[r²SCAN+rVV10] GaMe2Cl adsorbed on α-cristobalite SiO2(101) with 4.9 single silanols per nm², undissociated, 0.61 molecules/nm²: surface deformation energy = 0.30 eV, adsorbate deformation energy = 0.22 eV, adsorbate-surface interaction energy E_int at the adsorbed geometry = -1.66 eV, nonlocal vdW term of the adsorption energy = -0.28 eV
[r²SCAN+rVV10] Ti(NMe2)4 adsorbed on a free sheet of graphene, coverage 0.77 per nm², intact: surface deformation energy = 0.00 eV, adsorbate deformation energy = 0.09 eV, adsorbate-surface interaction energy E_int at the adsorbed geometry = -0.74 eV, nonlocal vdW term of the adsorption energy = -0.53 eV
[r²SCAN+rVV10] atomic Br adsorbed on hydroxylated anatase TiO2(001), with 4.7 terminal OH per nm², coverage 0.78 per nm² (remark: the real surface's reconstruction is left out): surface deformation energy = 0.12 eV, adsorbate-surface interaction energy E_int at the adsorbed geometry = -0.69 eV, nonlocal vdW term of the adsorption energy = -0.12 eV, adsorption ΔZPE = 0.01 eV
[r²SCAN+rVV10] imidazole adsorbed on TiN(111), with a full layer of NH in the places of the next N, undissociated, 1.08 molecules/nm² (remark: an idealized termination): surface deformation energy = 0.09 eV, adsorbate deformation energy = 0.02 eV, adsorbate-surface interaction energy E_int at the adsorbed geometry = -0.56 eV, nonlocal vdW term of the adsorption energy = -0.24 eV
[r²SCAN+rVV10] Mo(NtBu)2(NMe2)2 adsorbed on amorphous Si3N4 with 4.3 NH2 and 4.3 NH per nm², undissociated, 0.43 molecules/nm² (remark: partly dissociated, with a bond stretched by over 18%; one small patch, and a learned potential made the glass; the surface is metastable, as it has a lower form; a bond of the surface opens): surface deformation energy = 2.68 eV, adsorbate deformation energy = 1.87 eV, adsorbate-surface interaction energy E_int at the adsorbed geometry = -5.95 eV, nonlocal vdW term of the adsorption energy = -0.86 eV
[r²SCAN+rVV10] fluorinated α-Al2O3(0001) (5.1 nm⁻² terminal F, 5.1 nm⁻² bridging F) with adsorbed AlCl3, undissociated, 0.73 molecules/nm²: surface deformation energy = 1.67 eV, adsorbate deformation energy = 0.79 eV, adsorbate-surface interaction energy E_int at the adsorbed geometry = -4.06 eV, nonlocal vdW term of the adsorption energy = -0.31 eV, adsorption ΔZPE = 0.04 eV, highest harmonic wavenumber of the adsorbate = 648 cm^-1
[r²SCAN+rVV10] chlorine adatom on a clean copper (111) surface, adsorbate density 1.14 nm^-2: surface deformation energy = 0.07 eV, adsorbate-surface interaction energy E_int at the adsorbed geometry = -3.66 eV, nonlocal vdW term of the adsorption energy = -0.17 eV, adsorption ΔZPE = 0.03 eV, highest harmonic wavenumber of the adsorbate = 274 cm^-1
[r²SCAN+rVV10] N2H4 adsorbate on an unpassivated Si0.5Ge0.5(100) substrate, p(2×2) buckled-dimer reconstruction, undissociated, 0.82 molecules/nm² (remark: one random arrangement of the alloy): surface deformation energy = 0.21 eV, adsorbate deformation energy = 0.14 eV, adsorbate-surface interaction energy E_int at the adsorbed geometry = -2.18 eV, nonlocal vdW term of the adsorption energy = -0.18 eV, adsorption ΔZPE = 0.09 eV, highest harmonic wavenumber of the adsorbate = 3440 cm^-1
[r²SCAN+rVV10] NH3 adsorbed on zinc-blende ZnS(110), with one H2S for each top Zn, a third of them split into SH and H, coverage 0.82 per nm², intact (remark: the surface is metastable, as it has a lower form; at best metastable, as a reacted form is lower in r2SCAN+rVV10): surface deformation energy = 0.14 eV, adsorbate deformation energy = 0.00 eV, adsorbate-surface interaction energy E_int at the adsorbed geometry = -0.62 eV, nonlocal vdW term of the adsorption energy = -0.10 eV, adsorption ΔZPE = 0.08 eV, highest harmonic wavenumber of the adsorbate = 3588 cm^-1
[r²SCAN+rVV10] Hf(OMe)4 adsorbed on Si(100)-(2×1), with one OH and one H on each dimer, and every OH on the same side of the row, undissociated, 0.85 molecules/nm²: surface deformation energy = 0.33 eV, adsorbate deformation energy = 0.55 eV, adsorbate-surface interaction energy E_int at the adsorbed geometry = -2.17 eV, nonlocal vdW term of the adsorption energy = -0.43 eV
[r²SCAN+rVV10] CO adsorbed on the clean Ta(110) surface, undissociated, 0.81 molecules/nm²: surface deformation energy = 0.20 eV, adsorbate deformation energy = 1.94 eV, adsorbate-surface interaction energy E_int at the adsorbed geometry = -5.51 eV, nonlocal vdW term of the adsorption energy = -0.20 eV, adsorption ΔZPE = 0.06 eV, highest harmonic wavenumber of the adsorbate = 1098 cm^-1
[r²SCAN+rVV10] Ti(OiPr)4 adsorbed on bare bixbyite Y2O3(111), coverage 0.52 per nm², intact: surface deformation energy = 0.37 eV, adsorbate deformation energy = 1.16 eV, adsorbate-surface interaction energy E_int at the adsorbed geometry = -5.28 eV, nonlocal vdW term of the adsorption energy = -0.98 eV